compound; functional; remark; activation energy for migration of the In–vacancy pair on Mo sites [eV]
diffusion of In in bulk bcc Mo; r2SCAN meta-GGA; this method missed its lab check; 1.62